DFT results

With WC, we obtain for YScIn₂Al₂N₆ [Pm, #6] (remark: doubtful: it includes the strain energy of another functional's geometry) a formation energy referenced to the P3m1 phases of ScInAlN₃ and YInAlN₃ of 9.760 meV per atom.
With PBE0+D3(BJ), we obtain for YSc3In4Al4N12 [P3m1] (remark: doubtful: it includes the strain energy of another functional's geometry) a formation energy referenced to the P3m1 phases of ScInAlN₃ and YInAlN₃ of 9.635 meV per atom.